crystal & symmetry & experiment & method & result \\
\hline
LaCl$_{2}$ & I4/mmm, #139 & - & r2SCAN meta-GGA & net magnetization 0.00 μB per atom \\
PtF$_{4}$ & Fdd2, #43 & - & G0W0 from r²SCAN (with r²SCAN's spin-orbit coupling added) & theoretical smallest direct gap from G0W0 with spin-orbit coupling 4.08 eV; smallest vertical gap minus band gap by single-shot GW including spin-orbit effects 0.02 eV \\
Na$_{2}$BaO$_{2}$ & P$\bar{3}$m1, #164 & - & r²SCAN with spin-orbit coupling & r²SCAN spin-splitting energy ΔE at the VBM 0.000 meV; α$_{R}$ (VBM, r2SCAN) 0.00 eV Å; CB-edge spin splitting Δ$_{c}$ from r2SCAN 0.000 meV; α$_{R}$ (CBM, r2SCAN) 0.00 eV Å; valence-band-edge valley splitting calculated with r²SCAN 0.000 meV \\
Li2TiF6 & P42/mnm & - & r2SCAN meta-GGA & B$_{0}$ 57 GPa \\
CaNi2Si2 & I4/mmm & - & r2SCAN meta-GGA & absolute reflectance anisotropy between polarizations at 532 nm 24 points \\
KPaO$_{3}$ & Pm$\bar{3}$m, #221 & - & r2SCAN meta-GGA & density 6.39 g/cm³; E$_{coh}$ per atom 6.52 eV/atom \\
ThIrSi3 & I4mm & - & r2SCAN meta-GGA & volume 17.7 Å^3/atom \\
fergusonite YNbO4 & C2/c & - & r2SCAN meta-GGA & clamped-ion dielectric permittivity ε(∞) 4.47; minimum optical phonon frequency at q = 0 131 1/cm; highest Γ-point phonon frequency including LO–TO splitting 844 1/cm \\
SnO & P2$_{1}$/c, #14 & SnO (tetragonal, P4/nmm): density 6.446 g/cm³, cohesive energy 4.3188 eV per atom (0 K) & r²SCAN+rVV10 & density 5.83 g/cm³; energy relative to competing phases 55 meV per atom; E$_{coh}$ per atom 4.52 eV/atom \\
TiTcOsSb & P4/nmm & - & r²SCAN+rVV10 & volume 15.4 Å^3/atom \\
Li$_{2}$TaSbO$_{6}$ & R3, #146 & - & r2SCAN meta-GGA & ε$_{s}$ 22.7 \\
AgScP$_{2}$Se$_{6}$ & P$\bar{3}$1c, #163 & - & HSE06+D3 & enthalpy of formation -0.64 eV/atom \\
Sc$_{6}$Sn$_{5}$ & Ibam, #72 & - & r2SCAN meta-GGA & theoretical band gap E$_{g}$ 0.00 eV \\
MoZn$_{3}$ & Pm$\bar{3}$m, #221 & - & r2SCAN meta-GGA & density 8.66 g/cm³; energy relative to competing phases -43 meV per atom; E$_{coh}$ per atom 2.59 eV/atom; density of states at the Fermi level 0.21 per eV per atom \\
KGeAs & R3m & - & r²SCAN+rVV10 & net magnetization 0.00 μB per atom \\
κ-Co3AlC & Pm-3m & - & r2SCAN meta-GGA & density 6.97 g/cm³; E$_{coh}$ per atom 5.18 eV/atom; density of states at the Fermi level 0.353 per eV per atom \\